Within LAK, a lithium dopant on a silver site (Li_Ag) in L11 PtAg [R-3m] (with 25% lithium) is found to have a density of states within about 0.4 eV of the Fermi level of 0.369 states/eV per atom.
Within PBEsol, cubic ScTaRu2(110) [Fm-3m] (11.1 Å thick) is found to have a density of states at the Fermi level of 0.751 states/eV per atom.
Within MS2, the (0001) surface of 4H-Ge [P63/mmc] (6.7 Å film, hydrogen-capped) (remark: doubtful: it includes the strain energy of another functional's geometry) is found to have a surface energy relative to the bulk and H2 molecules of 0.218 J/m².
Measurements on ZrN (Fm-3m) find a formation enthalpy of -88 kcal/mol (rock-salt, 298 K). Within PBEsol, rock-salt ZrN [Fm-3m] is found to have an energy of formation of -1.97 eV/atom.
A neutral tungsten vacancy (V_W) in MoPt2-type WPt2 (simulation box of 27 atoms) was studied in PBEsol, where its density of states within about 0.4 eV of the Fermi level equals 0.591 states/eV per atom.
Within PBEsol, TlAg3 [Fm-3m] is found to have a density of 11.80 g/cm³, a mean distance to the nearest neighbour of 2.890 Å, a lattice constant a of 6.673 Å, a mean distance from Tl to its 8 nearest neighbours of 2.890 Å and a mean distance from Ag to its 8 nearest neighbours of 2.890 Å.
The (101) surface of Ir2Cu [I4/mcm] (8.8 Å film) was studied in PW91, where its density of states within about 0.2 eV of the Fermi level equals 1.096 states/eV per atom.
A silver dopant on a magnesium site (Ag_Mg) (site 2 of 3) in hexagonal Mg7Li [P-6m2] (1-in-21 replacement) was studied in SevenNet-0 (machine-learned potential), where its substitution energy equals -0.38 eV.